At the r2SCAN level, MgTa2Mn (space group I4/mmm) shows a crystallographic density D_x of 10.60 g/cc, a decomposition energy ΔE_d (compound minus competing phases) of 320 meV atom⁻¹, a cohesive energy per atom of 4.96 eV per atom and a total DOS at the Fermi energy of 0.58 per eV per atom.
At the r2SCAN+rVV10 level, Tl2SnS3 (space group Pnma) shows a shear modulus of 9 GPa and a Young's modulus of 23 GPa.
According to HSE06 fit to orders, Ag3Fe3Al2O3F12 (space group R32) (transition: Néel) has a HSE06 Weiss constant from a fit to ordered spin states of -1170 K.
According to r2SCAN, the (150) surface of CuSbSe2 (space group Cmc21) has a surface energy σ of 0.2 J m⁻².
At the HSE06 level, Cs12P4O3Se5S8 (space group P1) shows a computed E_g^dir of 3.34 eV and a computed band gap in the presence of spin-orbit coupling of 3.25 eV.
At the r2SCAN+rVV10 level, AgZnAs (space group F-43m) shows an E_form of 0.0 eV per atom.
According to r2SCAN, Mn3Au (space group Fm-3m) has a V/N of 16 Å³ per atom.
At the r2SCAN level, LiAg2VO4 (space group Pmn21) shows a crystallographic density D_x of 5.30 g/cc and a decomposition energy ΔE_d (compound minus competing phases) of 24 meV atom⁻¹.
According to r2SCAN+U, HfV4O6 (space group C2) has a largest atomic magnetic moment of 2.13 μB, a saturation magnetisation μ_0M_s of 0.00 T and a lowest energy among non-FM spin configurations, referenced to FM of -269 meV per magnetic atom.
At the HSE06 level, MgNi7Co2O8(BO3)2 (space group P2/m) shows a crystallographic density D_x of 5.49 g/cc and a decomposition energy ΔE_d (compound minus competing phases) of 58 meV atom⁻¹.
At the r2SCAN level, Gd2MoO5 (space group P4/m) (remark: the magnetic order is undecided) shows a total magnetic moment per atom of 0.0 Bohr magnetons per atom.
According to r2SCAN, InRhTiO5 (space group Cc) has an E_form of -2.0 eV per atom.
According to HSEsol, RbScCl3 (space group P63/mmc) has a computed E_g^dir of 1.57 eV, a crystallographic density D_x of 2.93 g/cc and a decomposition energy ΔE_d (compound minus competing phases) of 18 meV atom⁻¹.
According to HSE06, BiTa3O9 (space group P21/m) has a computed E_g^dir of 4.27 eV, a crystallographic density D_x of 8.82 g/cc and a decomposition energy ΔE_d (compound minus competing phases) of 12 meV atom⁻¹.
At the r2SCAN+U+rVV10 level, K2Fe2Cl7 (space group Imma) shows a crystallographic density D_x of 2.60 g/cc and a decomposition energy ΔE_d (compound minus competing phases) of 48 meV atom⁻¹.
At the r2SCAN+rVV10 level, ZnHfS3 (space group P21/m) (no spin) shows an E_form of -1.4 eV per atom.